Simulation summary

1. triclinic La$_{4}$MnFe$_{3}$O$_{12}$ [P-1, no. 2]: DFT (r2SCAN) largest spin moment on one atom 4.010 μB
2. AgCu2In [F-43m]: WC (remark: doubtful: it includes the strain energy of another functional's geometry) formation energy 0.05 eV per atom
3. wurtzite AlN: DFT (PBEsol) calculated smallest direct gap 3.979 eV; vs expt.: band gap = 6.2 eV (2H, 300 K)
4. hexagonal Zr$_{2}$PbO$_{3}$ [P-6m2, no. 187]: DFT (PBEsol) volume 14.3 Å³ per atom
5. orthorhombic MnFePtNi$_{9}$ [Amm2, no. 38], +2.4% biaxial strain in (001), no Poisson relaxation: DFT (PBEsol) density of states within about 0.4 eV of the Fermi level 1.179 states/eV per atom, spin polarisation near the Fermi level -41.48 %, largest spin moment on one atom 3.355 μB, energy relative to the unstrained cell 18.07 meV/atom, mean in-plane stress, positive in tension 10.51 GPa
6. orthorhombic ZrTiSi$_{2}$ [Pmm2, no. 25], under 5 GPa: WC density of states within about 0.2 eV of the Fermi level 0.513 states/eV per atom, mean Fermi velocity 4.667 10⁵ m/s
7. orthorhombic OsPAs [Pmn2$_{1}$, no. 31], under 6 GPa: MACE-MPA-0 (machine-learned potential) volume 15.6 Å³ per atom
8. monoclinic V$_{2}$TaWC$_{4}$ [C2/m, no. 12]: PET-OMat-S (machine-learned potential) lowest optical phonon at the zone centre (negative if imaginary) -98.69 cm⁻¹
9. tetragonal LiFeAs [P4/nmm, no. 129], +1.5% uniaxial deformation along [001]: DFT (PBEsol) density of states within about 0.2 eV of the Fermi level 0.619 states/eV per atom, spin polarisation near the Fermi level -39.52 %, largest spin moment on one atom 0.353 μB, energy relative to the unstrained cell 0.815 meV/atom, uniaxial stress, positive in tension 1.313 GPa
10. InGaAl2O6 [R3], +4.5% uniaxial strain along [1-100]: HSE06@PBE calculated band gap 4.36 eV
11. trigonal ZrMoTeO$_{8}$ [P3m1, no. 156]: HSE06@PBE calculated smallest direct gap 4.972 eV
12. zinc-blende AlP, biaxially strained by -0.8% in the (111) plane: DFT (PBEsol) electron effective mass 0.32 electron masses
13. Li4NaF5 [I4/mmm], +1.12% shear strain between [001] and [100]: DFT (PBEsol) calculated band gap 7.82 eV
14. monoclinic LaB$_{3}$O$_{6}$ [C2, no. 5]: DFT (PBE) lattice constant a 6.346 Å, lattice constant b 6.074 Å, lattice constant c 6.665 Å, density 3.688 g/cm³, mean distance to the nearest neighbour 1.481 Å, β of the conventional cell 110.4 °; vs expt.: LaB3O6 (monoclinic, C2/c): density = 4.18 g/cm³ (single crystal)
15. delafossite AgAlO$_{2}$ [R-3m, no. 166]: DFT (PBE) lowest optical phonon at the zone centre (negative if imaginary) 97.48 cm⁻¹
16. TaVCrC [P-3m1], at 12 GPa: DFT (PBEsol) density of states within about 0.2 eV of the Fermi level 0.670 states/eV per atom